First-principles data

HfRe2 [Fd-3m] was studied in GGA-PBE, where its crystallographic density D_x equals 17.57 g/cm³, its E_hull (compound itself excluded from the hull) equals 45 meV atom⁻¹, its E_coh per atom equals 7.71 eV per atom and its density of states at the Fermi level equals 1.06 per eV per atom.

Within optB86b-vdW, H2POI3 [Cm] is found to have a crystallographic density D_x of 3.98 g/cm³ and an E_hull (compound itself excluded from the hull) of 79 meV atom⁻¹.

Within r²SCAN, La2Pt [P21/c] is found to have a crystallographic density D_x of 8.34 g/cm³, an E_hull (compound itself excluded from the hull) of 22 meV atom⁻¹, an E_coh per atom of 5.41 eV per atom and a density of states at the Fermi level of 1.11 per eV per atom.

Within r²SCAN, SrOs2Al2B [P4/mmm] is found to have a crystallographic density D_x of 8.63 g/cm³, an E_hull (compound itself excluded from the hull) of 28 meV atom⁻¹, an E_coh per atom of 5.65 eV per atom and a density of states at the Fermi level of 0.41 per eV per atom.